Relaxed structures from a DFT study of interstitial Na at the Zn core of the 30° Shockley partial in ZnTe (F-43m)

They can include metastable forms and reference structures, such as a clean host or a free molecule. Learned potentials proposed many of the starting structures, and made any amorphous part.

The defect in the dipole's cell (NaTe288Zn288, charge -3), relaxed in r2SCAN:
577
Lattice="23.1802 -21.2111 1.0321 21.8721 21.2111 -1.1864 0 0 17.2967" pbc="T T T"
Zn 29.4 11.07 -0.534
Te 29.394 13.699 -0.494
Te 16.935 6.581 -0.398
Te 24.465 6.613 -0.363
Zn 19.433 7.468 -0.363
Zn 26.955 7.507 -0.432
Te 19.418 10.123 -0.39
Te 26.917 10.153 -0.441
Zn 14.393 10.976 -0.45
Zn 21.917 11.013 -0.385
Te 14.428 13.633 -0.426
Te 21.931 13.663 -0.357
Zn 16.938 14.5 -0.353
Zn 24.429 14.566 -0.39
Zn 24.544 3.964 -0.285
Te 24.471 17.211 -0.313
Zn 19.541 18.093 -0.25
Te 27.187 -0.454 -0.071
Zn 22.235 0.433 -0.088
Zn 14.741 0.344 -0.007
Zn 19.899 -3.099 0.099
Zn 27.42 -3.09 0.127
Te 17.426 -3.986 0.167
Te 32.611 -3.851 0.23
Zn 32.578 -6.525 0.349
Te 15.008 -7.519 0.356
Zn 12.479 -3.081 0.352
Zn 10.021 -6.629 0.59
Te 10.006 -4.021 0.641
Zn 35.179 -3.054 0.681
Zn 33.173 0.774 0.743
Te 40.217 -4.057 0.817
Zn 5.098 -3.081 0.806
Te 42.869 -0.464 0.914
Te 5.197 -0.433 0.927
Zn 2.752 0.466 1.028
Zn 40.414 0.456 1.016
Te 35.475 -0.473 1.242
Te 40.552 3.098 1.2
Zn 5.518 3.983 1.275
Zn 35.663 4.067 1.373
Te 35.678 6.7 1.426
Zn 8.109 7.481 1.477
Te 10.692 2.977 1.56
Te 33.193 3.28 1.625
Zn 30.668 7.581 1.596
Te 30.649 10.211 1.617
Zn 13.175 3.901 1.712
Te 13.156 6.573 1.666
Te 28.203 6.631 1.725
Te 15.661 10.102 1.721
Zn 25.666 11.036 1.726
Zn 28.159 14.593 1.679
Zn 28.288 3.978 1.763
Te 20.706 6.603 1.808
Zn 15.661 7.445 1.753
Zn 23.199 7.49 1.793
Te 23.171 10.138 1.774
Zn 18.163 10.986 1.776
Te 18.193 13.638 1.808
Te 25.667 13.679 1.76
Zn 20.692 14.542 1.815
Te 18.288 3.07 1.869
Te 25.804 3.088 1.885
Zn 20.775 3.952 1.887
Te 20.758 17.191 1.901
Zn 23.258 18.109 1.868
Te 31.058 -0.367 2.035
Zn 11.177 0.303 1.978
Te 23.487 -0.453 2.096
Zn 18.502 0.427 2.088
Zn 25.956 0.444 2.068
Te 16.053 -0.472 2.162
Te 26.159 -18.095 2.284
Zn 21.177 -17.218 2.32
Te 21.169 -3.981 2.271
Te 28.749 -3.946 2.304
Zn 16.169 -3.109 2.333
Zn 23.655 -3.097 2.251
Zn 31.249 -2.986 2.319
Te 21.25 -14.568 2.396
Te 28.757 -14.567 2.401
Zn 23.751 -13.68 2.374
Te 23.778 -11.027 2.394
Zn 18.777 -10.149 2.435
Zn 26.283 -10.144 2.409
Te 18.749 -7.508 2.411
Te 26.278 -7.49 2.369
Zn 21.236 -6.625 2.359
Zn 28.786 -6.6 2.414
Zn 16.295 -13.666 2.485
Te 31.305 -11.057 2.497
Te 16.289 -11.029 2.519
Te 33.828 -7.492 2.538
Zn 13.757 -6.651 2.533
Te 13.718 -4.031 2.483
Zn 33.812 -10.166 2.599
Zn 11.281 -10.147 2.688
Te 11.267 -7.523 2.728
Zn 36.356 -6.674 2.764
Te 36.419 -4.027 2.839
Zn 8.815 -3.096 2.845
Te 6.312 -3.989 2.942
Zn 38.93 -3.123 2.955
Te 8.87 -0.47 3.081
Zn 6.452 0.49 3.081
Zn 44.105 0.455 3.091
Te 39.178 -0.475 3.153
Te 1.512 -0.447 3.178
Zn 36.736 0.495 3.305
Te 6.782 3.118 3.441
Zn 39.348 4 3.394
Te 36.865 3.13 3.521
Zn 9.37 3.928 3.633
Zn 34.425 7.56 3.606
Zn 31.926 4.124 3.745
Te 9.356 6.597 3.664
Te 31.914 6.747 3.757
Zn 11.876 7.449 3.808
Te 11.885 10.126 3.751
Zn 29.391 11.088 3.781
Te 29.39 13.713 3.829
Te 14.511 3.051 3.931
Te 16.939 6.591 3.935
Zn 26.945 7.513 3.884
Te 19.423 10.118 3.942
Te 26.913 10.158 3.88
Zn 14.398 10.981 3.874
Zn 21.921 11.013 3.941
Te 14.433 13.634 3.89
Zn 24.433 14.566 3.936
Te 29.507 3.121 3.96
Zn 17.001 3.937 4.015
Zn 24.532 3.972 4.027
Te 24.457 6.619 3.958
Zn 19.438 7.468 3.967
Te 21.935 13.661 3.971
Zn 16.936 14.528 3.967
Te 24.48 17.209 4.01
Zn 29.719 0.475 4.125
Te 22.051 3.08 4.064
Zn 19.52 18.091 4.071
Te 27.245 -0.438 4.236
Zn 22.233 0.437 4.239
Te 12.361 -0.496 4.307
Te 19.77 -0.457 4.263
Zn 14.793 0.425 4.312
Te 24.942 -3.969 4.426
Zn 19.905 -3.1 4.424
Zn 27.444 -3.082 4.435
Te 22.412 -18.106 4.474
Zn 24.924 -17.21 4.456
Te 25 -14.557 4.533
Te 22.504 -7.5 4.524
Zn 25.002 -6.617 4.519
Te 17.435 -3.994 4.495
Te 17.522 -14.564 4.64
Zn 20.012 -13.681 4.57
Zn 27.518 -13.684 4.566
Te 20.027 -11.032 4.592
Te 27.543 -11.023 4.578
Zn 22.521 -10.148 4.556
Te 30.067 -7.484 4.595
Zn 17.491 -6.631 4.577
Te 32.589 -3.889 4.552
Zn 12.46 -3.106 4.634
Zn 15.035 -10.16 4.695
Zn 30.061 -10.155 4.652
Te 15.013 -7.529 4.685
Zn 32.577 -6.562 4.676
Te 12.538 -11.018 4.832
Zn 10.025 -6.642 4.912
Te 10.007 -4.027 4.981
Zn 35.134 -3.122 4.988
Te 40.192 -4.032 5.087
Zn 5.106 -3.083 5.127
Te 42.881 -0.467 5.244
Te 5.211 -0.435 5.235
Zn 40.419 0.441 5.32
Zn 2.766 0.468 5.344
Te 35.403 -0.471 5.359
Zn 10.053 0.307 5.403
Te 40.565 3.092 5.537
Zn 5.534 3.978 5.616
Zn 35.707 4.063 5.729
Te 10.59 2.972 5.802
Te 35.671 6.693 5.753
Zn 8.118 7.461 5.835
Zn 33.207 0.72 5.906
Te 33.185 3.285 5.901
Zn 30.646 7.625 5.907
Te 30.642 10.243 5.932
Zn 13.14 3.823 6.047
Te 13.131 6.525 5.992
Te 28.192 6.651 6.047
Zn 28.151 14.585 6.012
Zn 28.24 4.004 6.102
Te 20.709 6.604 6.138
Zn 15.634 7.431 6.083
Zn 23.201 7.49 6.121
Te 15.647 10.098 6.052
Te 23.172 10.137 6.102
Zn 18.153 10.983 6.099
Zn 25.665 11.033 6.053
Te 18.187 13.637 6.124
Te 25.662 13.674 6.088
Zn 20.688 14.54 6.14
Te 18.296 3.07 6.199
Te 25.777 3.089 6.201
Zn 20.78 3.955 6.215
Te 20.761 17.189 6.213
Zn 23.261 18.107 6.189
Te 23.501 -0.45 6.41
Te 30.966 -0.437 6.36
Zn 18.502 0.426 6.403
Zn 25.978 0.446 6.377
Te 16.054 -0.466 6.478
Te 26.17 -18.095 6.611
Te 21.175 -3.979 6.595
Te 28.734 -3.955 6.63
Zn 16.157 -3.107 6.644
Zn 23.661 -3.094 6.571
Zn 21.18 -17.215 6.652
Te 21.252 -14.566 6.723
Te 28.762 -14.572 6.733
Zn 23.752 -13.679 6.699
Te 23.776 -11.026 6.719
Zn 26.281 -10.145 6.733
Te 18.752 -7.507 6.738
Te 26.273 -7.491 6.692
Zn 21.239 -6.624 6.683
Zn 28.781 -6.611 6.736
Zn 31.26 -3.094 6.676
Zn 16.294 -13.669 6.822
Te 31.306 -11.071 6.832
Te 16.288 -11.031 6.847
Zn 18.776 -10.149 6.762
Zn 13.755 -6.633 6.847
Te 13.703 -4.014 6.798
Zn 33.809 -10.17 6.924
Te 33.826 -7.501 6.867
Zn 11.286 -10.144 7.012
Te 11.27 -7.518 7.054
Zn 36.354 -6.67 7.068
Te 36.411 -4.03 7.138
Zn 8.775 -3.056 7.153
Zn 38.923 -3.102 7.229
Te 6.295 -4.001 7.272
Te 39.127 -0.461 7.426
Zn 6.492 0.402 7.407
Zn 44.129 0.454 7.408
Te 8.884 -0.502 7.542
Te 1.534 -0.45 7.498
Zn 36.632 0.433 7.592
Zn 39.313 3.978 7.717
Te 6.768 3.065 7.779
Te 36.837 3.092 7.867
Zn 34.43 7.555 7.947
Zn 9.357 3.799 7.979
Zn 31.879 4.182 8.037
Te 9.366 6.518 8.006
Te 31.9 6.789 8.045
Zn 11.866 7.439 8.127
Te 11.88 10.119 8.073
Zn 29.396 11.08 8.121
Zn 26.945 7.518 8.219
Te 26.914 10.16 8.209
Zn 14.386 11.005 8.2
Te 14.41 13.666 8.225
Te 29.393 13.706 8.157
Te 14.496 3.013 8.259
Te 29.482 3.129 8.263
Zn 16.976 3.924 8.331
Te 16.936 6.583 8.255
Te 24.459 6.618 8.285
Zn 19.434 7.469 8.292
Te 19.419 10.122 8.267
Zn 21.918 11.013 8.268
Te 21.932 13.662 8.298
Zn 16.925 14.516 8.282
Zn 24.43 14.565 8.263
Te 24.472 17.209 8.341
Te 22.051 3.079 8.391
Zn 24.53 3.971 8.362
Zn 19.527 18.098 8.378
Te 12.345 -0.55 8.505
Zn 22.225 0.434 8.549
Zn 29.714 0.496 8.513
Te 19.76 -0.457 8.583
Te 27.241 -0.439 8.552
Zn 14.74 0.346 8.643
Te 24.936 -3.973 8.749
Zn 19.899 -3.1 8.745
Te 22.412 -18.106 8.804
Zn 24.92 -17.213 8.779
Te 22.502 -7.504 8.849
Zn 24.999 -6.621 8.845
Te 17.426 -3.987 8.814
Zn 27.435 -3.084 8.768
Te 24.995 -14.56 8.858
Zn 20 -13.689 8.896
Zn 27.509 -13.685 8.888
Te 20.023 -11.039 8.918
Te 27.535 -11.027 8.902
Zn 22.517 -10.153 8.881
Te 30.05 -7.494 8.92
Zn 17.487 -6.626 8.901
Te 32.565 -3.93 8.887
Te 17.512 -14.578 8.968
Zn 15.033 -10.153 9.02
Zn 30.05 -10.156 8.972
Te 15.008 -7.52 9.004
Zn 32.558 -6.587 9.003
Zn 12.479 -3.08 9.002
Te 12.539 -11.02 9.155
Zn 10.022 -6.627 9.24
Zn 35.089 -3.015 9.214
Te 10.006 -4.019 9.291
Te 40.204 -4.042 9.352
Zn 5.099 -3.082 9.46
Te 42.878 -0.464 9.542
Te 35.352 -0.502 9.599
Te 5.202 -0.435 9.579
Zn 40.419 0.446 9.581
Zn 2.757 0.464 9.681
Te 40.536 3.095 9.867
Zn 5.519 3.981 9.925
Te 33.11 3.322 10.12
Zn 35.64 4.01 10.114
Te 35.667 6.665 10.081
Zn 8.111 7.48 10.126
Te 10.693 2.978 10.209
Te 13.156 6.578 10.315
Zn 30.668 7.583 10.257
Te 30.649 10.213 10.264
Zn 28.16 14.59 10.335
Zn 13.176 3.905 10.362
Zn 28.257 3.998 10.446
Te 28.198 6.644 10.373
Zn 15.659 7.455 10.401
Zn 23.202 7.489 10.449
Te 15.657 10.116 10.367
Te 23.174 10.137 10.427
Zn 18.158 11.004 10.425
Zn 25.668 11.035 10.383
Te 25.668 13.678 10.414
Te 18.291 3.069 10.52
Te 25.785 3.087 10.527
Zn 20.779 3.951 10.542
Te 20.708 6.602 10.462
Te 18.181 13.659 10.45
Zn 20.685 14.551 10.462
Te 20.739 17.198 10.541
Zn 23.243 18.11 10.515
Zn 11.177 0.305 10.628
Te 23.477 -0.457 10.722
Te 30.988 -0.394 10.659
Zn 18.503 0.426 10.736
Zn 25.943 0.441 10.682
Te 16.053 -0.473 10.811
Zn 33.346 0.778 10.758
Te 26.161 -18.097 10.937
Te 21.168 -3.985 10.916
Zn 23.653 -3.1 10.896
Zn 21.15 -17.219 10.975
Te 21.243 -14.57 11.049
Zn 23.744 -13.684 11.025
Te 23.771 -11.032 11.044
Te 26.266 -7.497 11.02
Zn 21.233 -6.629 11.006
Te 28.719 -3.96 10.959
Zn 16.169 -3.11 10.982
Zn 31.216 -3.026 10.954
Te 28.758 -14.57 11.05
Zn 16.275 -13.677 11.147
Te 31.308 -11.059 11.145
Zn 18.77 -10.154 11.086
Zn 26.276 -10.151 11.059
Te 18.747 -7.512 11.059
Zn 28.774 -6.616 11.065
Te 13.719 -4.032 11.131
Te 16.283 -11.036 11.169
Zn 33.817 -10.164 11.248
Te 33.836 -7.492 11.191
Zn 13.757 -6.652 11.182
Zn 11.284 -10.152 11.336
Te 11.269 -7.527 11.374
Zn 36.349 -6.582 11.412
Zn 39.037 -3.01 11.447
Te 36.4 -3.93 11.462
Zn 8.814 -3.096 11.496
Te 6.312 -3.991 11.597
Te 8.87 -0.47 11.732
Te 39.065 -0.367 11.652
Zn 6.452 0.489 11.735
Zn 44.093 0.45 11.73
Te 1.504 -0.447 11.825
Te 6.783 3.118 12.091
Zn 39.215 3.945 12.056
Te 36.766 2.963 12.217
Zn 9.371 3.929 12.283
Te 9.357 6.598 12.313
Zn 34.42 7.549 12.254
Zn 31.955 4.087 12.36
Te 31.913 6.725 12.397
Te 11.884 10.131 12.403
Zn 29.4 11.074 12.441
Zn 11.877 7.452 12.458
Zn 26.954 7.506 12.549
Te 26.917 10.152 12.534
Zn 14.394 10.999 12.517
Te 14.421 13.659 12.526
Te 29.393 13.702 12.481
Te 14.513 3.052 12.58
Te 29.503 3.115 12.594
Te 16.94 6.592 12.58
Te 24.465 6.613 12.611
Zn 19.438 7.474 12.617
Te 19.42 10.126 12.588
Zn 21.919 11.016 12.591
Te 21.93 13.665 12.618
Zn 16.92 14.552 12.606
Zn 24.429 14.568 12.586
Zn 29.632 0.467 12.735
Zn 34.572 1.117 12.704
Te 22.06 3.077 12.717
Zn 17.003 3.937 12.663
Zn 24.545 3.964 12.693
Te 24.469 17.212 12.659
Zn 19.51 18.106 12.714
Te 19.773 -0.46 12.908
Te 27.173 -0.452 12.859
Zn 22.239 0.433 12.881
Te 12.362 -0.496 12.956
Zn 14.795 0.424 12.962
Te 22.402 -18.11 13.121
Zn 24.913 -17.216 13.105
Te 17.435 -3.996 13.143
Te 24.923 -3.983 13.075
Zn 19.905 -3.103 13.071
Zn 27.42 -3.089 13.097
Te 24.994 -14.564 13.181
Zn 19.979 -13.702 13.218
Zn 27.512 -13.693 13.214
Te 20.013 -11.048 13.242
Te 27.534 -11.035 13.227
Zn 22.507 -10.161 13.206
Te 22.492 -7.512 13.173
Te 30.045 -7.508 13.247
Zn 17.489 -6.634 13.225
Zn 24.988 -6.629 13.171
Te 32.497 -3.937 13.205
Te 17.493 -14.6 13.29
Zn 15.03 -10.164 13.345
Zn 30.052 -10.173 13.299
Te 15.012 -7.532 13.333
Zn 32.553 -6.605 13.32
Zn 12.461 -3.106 13.283
Te 12.535 -11.025 13.48
Zn 10.026 -6.645 13.558
Te 10.008 -4.03 13.629
Zn 34.983 -3.177 13.647
Te 40.167 -3.996 13.709
Na 37.603 -1.745 13.736
Zn 5.098 -3.083 13.776
Zn 40.375 0.41 13.807
Te 42.86 -0.46 13.884
Te 5.202 -0.436 13.886
Zn 2.754 0.465 13.994
Zn 10.055 0.307 14.053
Te 40.53 3.062 14.169
Zn 5.532 3.978 14.265
Zn 35.643 4.064 14.316
Te 35.653 6.695 14.414
Te 10.591 2.972 14.451
Te 33.15 3.204 14.523
Zn 8.118 7.462 14.485
Te 35.033 -0.629 14.578
Te 13.131 6.525 14.64
Zn 30.67 7.581 14.568
Te 30.651 10.211 14.587
Zn 13.14 3.822 14.695
Te 28.206 6.627 14.703
Zn 15.634 7.431 14.725
Te 15.648 10.099 14.689
Te 23.173 10.135 14.749
Zn 18.149 10.995 14.743
Zn 25.667 11.03 14.703
Te 25.662 13.672 14.735
Zn 28.152 14.582 14.659
Te 18.3 3.068 14.847
Zn 28.294 3.971 14.785
Te 20.712 6.602 14.784
Zn 23.206 7.487 14.771
Te 18.178 13.655 14.763
Zn 20.685 14.546 14.786
Zn 23.249 18.11 14.837
Te 30.776 -0.465 14.929
Te 25.806 3.085 14.862
Zn 20.786 3.952 14.865
Te 20.743 17.196 14.861
Zn 25.965 0.439 15.031
Te 16.059 -0.466 15.126
Te 23.49 -0.455 15.061
Zn 18.509 0.424 15.052
Te 21.168 -3.984 15.245
Zn 23.654 -3.099 15.224
Te 26.168 -18.097 15.258
Zn 21.141 -17.23 15.288
Zn 23.738 -13.691 15.345
Te 26.256 -7.509 15.343
Zn 21.233 -6.629 15.332
Te 28.699 -3.985 15.289
Zn 16.158 -3.108 15.292
Zn 31.197 -3.04 15.322
Te 21.237 -14.579 15.366
Te 28.762 -14.573 15.381
Te 23.766 -11.039 15.366
Zn 18.769 -10.156 15.41
Zn 26.27 -10.159 15.382
Te 18.747 -7.513 15.387
Zn 28.761 -6.628 15.392
Te 13.704 -4.015 15.446
Zn 16.274 -13.681 15.462
Te 31.307 -11.069 15.482
Te 16.283 -11.04 15.496
Te 33.829 -7.491 15.52
Zn 13.754 -6.635 15.495
Zn 33.809 -10.164 15.578
Zn 11.284 -10.148 15.657
Te 11.269 -7.522 15.702
Zn 36.368 -6.69 15.73
Zn 32.969 0.749 15.717
Te 36.431 -4.037 15.82
Zn 8.774 -3.058 15.799
Te 6.294 -4.003 15.918
Zn 39.012 -3.174 15.996
Te 39.189 -0.476 16.1
Te 1.511 -0.446 16.148
Zn 6.49 0.401 16.053
Zn 44.1 0.457 16.051
Te 8.882 -0.503 16.189
Zn 39.288 3.959 16.345
Zn 36.695 0.395 16.399
Te 6.767 3.065 16.427
Te 36.81 3.073 16.486
Zn 9.356 3.798 16.628
Zn 34.415 7.572 16.586
Zn 31.998 4.115 16.746
Te 9.364 6.517 16.655
Te 31.914 6.744 16.72
Te 11.879 10.115 16.723
Zn 11.864 7.436 16.776
Te 14.496 3.011 16.906
Te 29.554 3.077 16.932
Te 22.06 3.078 17.041
Zn 16.976 3.922 16.976
Te 12.345 -0.551 17.151
Te 19.766 -0.456 17.237
Zn 29.677 0.398 17.16
Te 22.405 -18.105 17.438
Zn 24.918 -17.212 17.422
Te 24.924 -3.984 17.403
Te 24.996 -14.558 17.502
Zn 19.995 -13.698 17.539
Zn 27.511 -13.679 17.535
Te 27.543 -11.019 17.549
Zn 22.512 -10.16 17.53
Te 22.495 -7.511 17.498
Zn 17.487 -6.625 17.549
Zn 24.992 -6.63 17.496
Te 17.507 -14.594 17.608
Te 20.019 -11.047 17.565
Zn 30.059 -10.137 17.62
Te 30.071 -7.471 17.567
Zn 15.033 -10.152 17.665
Te 12.537 -11.008 17.807
